First-principles data

According to r2SCAN, vanadium at the silicon position next to a fluorine interstitial defect in 4H-silicon carbide (P6_3mc) (4H polytype, 0 charge state, Si site with 4 C neighbors at 1.89–1.90 Å) (remark: such values missed their lab check) has an initial-state C 1s binding-energy shift from the perfect crystal (mean over 2 atoms 1.9 Å from the defect's centre, the lower in value of 2 sorts there) of 0.01 eV, an initial-state C 1s binding-energy shift from the perfect crystal (one atom 1.9 Å from the defect's centre, the higher in value of 2 sorts there) of 0.31 eV, an initial-state Si 2p binding-energy shift from the perfect crystal (mean over 2 atoms 2.4 Å from the defect's centre) of 0.24 eV, an initial-state Si 2p binding-energy shift from the perfect crystal (mean over 2 atoms 2.7 Å from the defect's centre) of 0.16 eV, an initial-state C 1s binding-energy shift from the perfect crystal (one atom 2.9 Å from the defect's centre, the 3rd highest in value of 3 sorts there) of -0.39 eV and an initial-state C 1s binding-energy shift from the perfect crystal (mean over 2 atoms 2.9 Å from the defect's centre, the 2nd highest in value of 3 sorts there) of -0.14 eV.